DFT results

| formula | symmetry | method | remark | result |
|---|---|---|---|---|
| C6H6BIO2 | P-1 | r2SCAN+rVV10 | - | electron DOS mass m_de 3.3 m0; N_c at 300 K 1.5e+20 cm⁻³; spacing of the two lowest CBs 0.16 eV; effective hole mass 5.5 m0; density-of-states mass m_d* for holes 5.1 m0; effective valence band density of states (300 K) 2.9e+20 cm⁻³ |
| Pd₂Fe₂Zr₂HfAs₄ | Pm | DFT (r2SCAN) | - | shear modulus 60.4 GPa; Young's modulus E 156 GPa; Poisson's ratio (μ) 0.29; theoretical density 8.50 g/cm³; hydrostatic bulk modulus 123 GPa; universal anisotropic index 0.22 |
| GaNb₂Ta | P4/mmm | DFT (r2SCAN) | - | ΔE_f -0.24 eV/atom |
| ZnCuPtMg | F4̄3m | DFT (r2SCAN) | - | mean atomic volume 14.3 Å³/atom |
| ordered SrMg₀.₅Zn₁.₅ | Imm2 | DFT (r2SCAN) | metallic, and in good metals electrons carry most of the heat | Pugh's ratio B/G 2.63; longitudinal sound velocity 3.56 km/s; shear wave velocity 1.79 km/s; Debye-averaged speed of sound 2.01 km/s; T_D 198 K; κ_ph,min 0.44 W/m·K |
| Bi₂RuLa₆ | P6̄2m | r2SCAN+rVV10 | - | magnetization 0.10 T; DOS spin polarization at E_F -14 % |
| Ir₃Sm₅ | P4/ncc | DFT (r2SCAN) | - | mean Bader atomic volume of samarium 20.2 Å3; mean Bader atomic volume of iridium 32.4 Å3 |
| In₂Rh₃Se₂ | R3̄m | DFT (r2SCAN) | - | bare Drude plasma energy 2.98 eV; minimum principal-axis bare plasma energy ħω_p,min 2.84 eV; lowest plasmon energy 14.44 eV; onset of interband transitions 0.39 eV; solar absorptivity of the opaque material 51 %; daylight transmittance of a 10 nm film 32 % |
| Sn₂GeAsP₂ | Fmm2 | DFT (r2SCAN) | metallic, and in good metals electrons carry most of the heat | Pugh's ratio B/G 1.70; longitudinal sound velocity 4.64 km/s; shear wave velocity 2.67 km/s; Debye-averaged speed of sound 2.96 km/s; T_D 316 K; κ_ph,min 0.71 W/m·K |
| UFeBa₃Se₆ | R3̄c | r2SCAN+rVV10 shifted to the HSE06 gap | - | theoretical absorption onset energy minus bandgap 0.02 eV; direct absorption onset at α = 10 μm⁻¹ 2.19 eV; optical absorption coefficient for vertical transitions at a wavelength of 589 nm 1.5 per μm; theoretical maximum power conversion efficiency of a 0.5 μm thick solar cell from direct absorption 21.3 % |
| Bi₂Sn₂Ba₃ | C2/m | r2SCAN+rVV10 | - | imaginary part of the interband dielectric function at 3 eV 11; imaginary part of the interband dielectric function at 5 eV 6.0 |
| Zr3Fe | C2/m | DFT (r2SCAN) | - | elastic stiffness constant C11 152 GPa; elastic stiffness constant C12 60.6 GPa; elastic stiffness constant C13 81.2 GPa; elastic stiffness constant C22 157 GPa; elastic stiffness constant C23 76.0 GPa; elastic stiffness constant C33 149 GPa |
| C26H24Br2CuN4O8 | P-1 | r2SCAN+rVV10 | - | mean atomic volume 10.3 Å³/atom |
| K2LiNp2S6 | C2/m | r2SCAN+rVV10 | - | K-site V_zz -1.86 ×10²¹ V/m²; EFG asymmetry parameter η at the K site 0.41; modulus of the potassium nuclear quadrupole coupling e²Qq/h 2.72 MHz; max. NQR freq. (K) 1.39 MHz; Li-site V_zz 0.033 ×10²¹ V/m²; EFG asymmetry parameter η at the Li site 0.43 |
| ZrMnSr₂Se₅ | Cmc2₁ | r2SCAN+rVV10 | - | elastic stiffness constant C11 96.9 GPa; elastic stiffness constant C12 26.1 GPa; elastic stiffness constant C13 28.5 GPa; elastic stiffness constant C22 69.3 GPa; elastic stiffness constant C23 31.7 GPa; elastic stiffness constant C33 54.2 GPa |
| CaNi2Al4 | Pnma | DFT (r2SCAN) | - | small-sphere absorption in water over the 400–700 nm range 20 μm²/μm³; small-sphere absorption in water over the 700–1350 nm range 4.0 μm²/μm³ |
| PdCoSb₆ | C2/m | r2SCAN+rVV10 | - | Sb 5p electron count per atom (filled states) 3.3; occupied Sb 5p band centre relative to E_F -3.65 eV |
| SrIrAl11 | C2/m | DFT (r2SCAN) | - | colour parameter L* 88; CIELAB red-green coordinate a* 0.00; CIELAB b* 1; CIELAB chroma 1 |
| InZn₃Zr₄ | P4/mmm | DFT (r2SCAN) | - | incompressibility 109 GPa |
| C₁₂H₂₂CoO₆ | P1̄ | r2SCAN+rVV10 | - | hole effective mass along a 21 m0 |
| PtRh₃Ba₈ | R3̄m | r2SCAN+rVV10 | metallic, and in good metals electrons carry most of the heat | Pugh's ratio B/G 1.96; longitudinal sound velocity 2.02 km/s; shear wave velocity 1.11 km/s; Debye-averaged speed of sound 1.24 km/s; T_D 107 K; κ_ph,min 0.20 W/m·K |
| Rb3NpO4(OH)2·H2O | P21/c | r2SCAN shifted to the HSE06 gap + SOC | - | n_∞ 1.70; high-frequency dielectric constant 2.89; n(589 nm) 1.73; birefringence in the long-wavelength limit 0.106; birefringence Δn at 589 nm 0.114; Abbe number V_d 33 |
| Os₂BaSi₂ | Fddd | DFT (r2SCAN) | - | mean Bader atomic volume of barium 24.6 Å3; mean Bader atomic volume of osmium 25.8 Å3; mean Bader atomic volume of silicon 13.2 Å3 |
| C₁₄H₁₄FeO₇ | P2₁ | r2SCAN+rVV10 | - | O 2p electron count per atom (filled states) 4.4; barycentre of the filled part of the O 2p band referenced to the valence band edge E_v -4.56 eV |